| compound | space group | experimental value | functional | result |
|---|---|---|---|---|
| Tc<sub>6</sub>MoC | R-3, #148 | - | r²SCAN | D<sub>calc</sub> 10.76 g cm⁻³; energy above the convex hull of competing phases 90 meV atom⁻¹; cohesive energy E<sub>c</sub> 6.30 eV atom⁻¹; total DOS at the Fermi energy 1.00 per eV per atom |
| TaTl<sub>3</sub>S<sub>2</sub> | P-6m2, #187 | - | r²SCAN+rVV10 | D<sub>calc</sub> 9.88 g cm⁻³; energy above the convex hull of competing phases 24 meV atom⁻¹; cohesive energy E<sub>c</sub> 4.25 eV atom⁻¹; total DOS at the Fermi energy 0.41 per eV per atom |
| VO<sub>2</sub> | P4/nmm, #129 | VO2 (P21/c): density = 4.65 g/cm³ (specific gravity) | r²SCAN+D4 | D<sub>calc</sub> 4.50 g cm⁻³; energy above the convex hull of competing phases 128 meV atom⁻¹ |
| K3NaMg2Ge2O8 | Pca21 | - | r²SCAN+rVV10 | D<sub>calc</sub> 3.31 g cm⁻³; energy above the convex hull of competing phases 4 meV atom⁻¹; cohesive energy E<sub>c</sub> 4.64 eV atom⁻¹ |
| ordered Mg<sub>0.75</sub>Hg<sub>0.25</sub>Sb<sub>2</sub> | C222, #21 | - | r²SCAN+rVV10 | D<sub>calc</sub> 5.56 g cm⁻³; energy above the convex hull of competing phases 53 meV atom⁻¹; cohesive energy E<sub>c</sub> 2.53 eV atom⁻¹ |
| GaAl2N3 | Pnnm | - | r²SCAN | D<sub>calc</sub> 4.22 g cm⁻³; energy above the convex hull of competing phases 31 meV atom⁻¹; cohesive energy E<sub>c</sub> 5.34 eV atom⁻¹ |
| MgLi<sub>3</sub>GeP<sub>3</sub> | Cc, #9 | - | r²SCAN | D<sub>calc</sub> 2.38 g cm⁻³; energy above the convex hull of competing phases 44 meV atom⁻¹; cohesive energy E<sub>c</sub> 3.17 eV atom⁻¹ |
| CsFr<sub>2</sub>H<sub>3</sub> | Cmcm, #63 | - | r²SCAN | D<sub>calc</sub> 5.15 g cm⁻³; energy above the convex hull of competing phases 27 meV atom⁻¹ |
| ordered BeSe<sub>0.5</sub>S<sub>0.5</sub> | P-4m2, #115 | - | r²SCAN | D<sub>calc</sub> 3.40 g cm⁻³; energy above the convex hull of competing phases 16 meV atom⁻¹; cohesive energy E<sub>c</sub> 4.33 eV atom⁻¹ |
| ScMo2O6N | Pa-3 | - | r²SCAN | D<sub>calc</sub> 3.05 g cm⁻³; energy above the convex hull of competing phases 70 meV atom⁻¹; cohesive energy E<sub>c</sub> 5.99 eV atom⁻¹ |
| PbAlAsO6 | P312 | - | r²SCAN+rVV10 | D<sub>calc</sub> 7.17 g cm⁻³; energy above the convex hull of competing phases -5 meV atom⁻¹; cohesive energy E<sub>c</sub> 4.86 eV atom⁻¹ |
| Ni<sub>4</sub>Si<sub>3</sub>P | Pm, #6 | - | r²SCAN | D<sub>calc</sub> 6.09 g cm⁻³; energy above the convex hull of competing phases 24 meV atom⁻¹; cohesive energy E<sub>c</sub> 4.95 eV atom⁻¹; total DOS at the Fermi energy 0.35 per eV per atom |
| Sc<sub>2</sub>NaPS<sub>2</sub> | R-3m, #166 | - | r²SCAN+rVV10 | D<sub>calc</sub> 2.92 g cm⁻³; energy above the convex hull of competing phases 35 meV atom⁻¹; cohesive energy E<sub>c</sub> 5.10 eV atom⁻¹ |
| CuN<sub>2</sub>H<sub>4</sub> | C2/m, #12 | - | r²SCAN+rVV10 | D<sub>calc</sub> 2.87 g cm⁻³; energy above the convex hull of competing phases 184 meV atom⁻¹; cohesive energy E<sub>c</sub> 3.38 eV atom⁻¹ |
| WVSe<sub>2</sub>S<sub>2</sub> | P-6m2, #187 | - | r²SCAN+rVV10 | D<sub>calc</sub> 6.58 g cm⁻³; energy above the convex hull of competing phases 21 meV atom⁻¹; cohesive energy E<sub>c</sub> 5.01 eV atom⁻¹ |
| ScSbSe | P4/nmm, #129 | - | r²SCAN | D<sub>calc</sub> 5.58 g cm⁻³; energy above the convex hull of competing phases 104 meV atom⁻¹; cohesive energy E<sub>c</sub> 4.27 eV atom⁻¹; total DOS at the Fermi energy 0.40 per eV per atom |
| (SF3)(BF4) | P23 | - | r²SCAN+rVV10 | D<sub>calc</sub> 2.23 g cm⁻³; energy above the convex hull of competing phases 19 meV atom⁻¹; cohesive energy E<sub>c</sub> 4.06 eV atom⁻¹ |
| MgSc3CrZr3N8 | P2/m | - | r²SCAN | D<sub>calc</sub> 5.51 g cm⁻³; energy above the convex hull of competing phases 54 meV atom⁻¹; cohesive energy E<sub>c</sub> 6.33 eV atom⁻¹; total DOS at the Fermi energy 0.15 per eV per atom |
| Ni<sub>8</sub>Ca<sub>3</sub>LiO<sub>16</sub> | P1, #1 | - | r²SCAN | D<sub>calc</sub> 5.33 g cm⁻³; energy above the convex hull of competing phases 21 meV atom⁻¹; cohesive energy E<sub>c</sub> 4.84 eV atom⁻¹; total DOS at the Fermi energy 0.12 per eV per atom |
| S | R-3, #148 | density = 2.14 g/cm³ (epsilon rhombohedral (S6 rings)) | optB86b-vdW | D<sub>calc</sub> 2.34 g cm⁻³; energy above the convex hull of competing phases 31 meV atom⁻¹ |
| CuGe<sub>3</sub>Si | R-3m, #166 | - | r²SCAN | D<sub>calc</sub> 5.22 g cm⁻³; energy above the convex hull of competing phases 30 meV atom⁻¹; cohesive energy E<sub>c</sub> 4.02 eV atom⁻¹; total DOS at the Fermi energy 0.08 per eV per atom |
| AlSc<sub>3</sub>La<sub>4</sub>O<sub>12</sub> | P2<sub>1</sub>/c, #14 | - | r²SCAN | D<sub>calc</sub> 5.92 g cm⁻³; energy above the convex hull of competing phases 27 meV atom⁻¹; cohesive energy E<sub>c</sub> 7.03 eV atom⁻¹ |
| LaCa<sub>3</sub>O<sub>4</sub> | I4<sub>1</sub>32, #214 | - | r²SCAN | D<sub>calc</sub> 4.56 g cm⁻³; energy above the convex hull of competing phases 89 meV atom⁻¹; cohesive energy E<sub>c</sub> 5.79 eV atom⁻¹; total DOS at the Fermi energy 0.25 per eV per atom |
| FeZn3 | Pm-3m | - | r²SCAN | D<sub>calc</sub> 8.04 g cm⁻³; energy above the convex hull of competing phases 2 meV atom⁻¹; cohesive energy E<sub>c</sub> 2.29 eV atom⁻¹; total DOS at the Fermi energy 0.35 per eV per atom |
| VTa<sub>2</sub>O<sub>6</sub> | Pbcn, #60 | - | r²SCAN+U | D<sub>calc</sub> 8.09 g cm⁻³; energy above the convex hull of competing phases 10 meV atom⁻¹ |
| rock salt HgSe | - | HgSe (F-43m): cohesive energy = 80 kcal/mol, or 1.73 eV per atom; HgSe (sphalerite, F-43m): density = 8.25 g/cm³ | r²SCAN+rVV10 | D<sub>calc</sub> 10.02 g cm⁻³; cohesive energy E<sub>c</sub> 1.86 eV atom⁻¹; total DOS at the Fermi energy 0.57 per eV per atom |
| Ti<sub>2</sub>TeO<sub>6</sub> | C2, #5 | - | r²SCAN+rVV10 | D<sub>calc</sub> 4.79 g cm⁻³; energy above the convex hull of competing phases 48 meV atom⁻¹; cohesive energy E<sub>c</sub> 5.86 eV atom⁻¹ |
| TaTi<sub>2</sub>FeO<sub>8</sub> | Cmmm, #65 | - | r²SCAN+U | D<sub>calc</sub> 5.90 g cm⁻³; energy above the convex hull of competing phases 14 meV atom⁻¹ |
| SnGaKSi<sub>4</sub>P<sub>2</sub> | P3m1, #156 | - | r²SCAN+rVV10 | D<sub>calc</sub> 3.25 g cm⁻³; energy above the convex hull of competing phases 91 meV atom⁻¹; cohesive energy E<sub>c</sub> 3.95 eV atom⁻¹ |
| PtSi<sub>2</sub> | Fm-3m, #225 | - | r²SCAN | D<sub>calc</sub> 8.71 g cm⁻³; energy above the convex hull of competing phases 34 meV atom⁻¹; cohesive energy E<sub>c</sub> 5.42 eV atom⁻¹; total DOS at the Fermi energy 0.25 per eV per atom |
| Fe<sub>3</sub>RbTe<sub>3</sub> | P2<sub>1</sub>/m, #11 | - | r²SCAN | D<sub>calc</sub> 5.75 g cm⁻³; cohesive energy E<sub>c</sub> 3.40 eV atom⁻¹ |
| Zr<sub>2</sub>ScYN<sub>4</sub> | R-3m, #166 | - | r²SCAN | D<sub>calc</sub> 6.22 g cm⁻³; energy above the convex hull of competing phases 16 meV atom⁻¹; total DOS at the Fermi energy 0.24 per eV per atom |